Computed values

We ran DFT (r2SCAN) on La2ZnO4 (I4/mmm) and found that its density is 6.60 g/cm³, its energy above competing phases is 69 meV/atom and its cohesive energy is 5.99 eV/atom.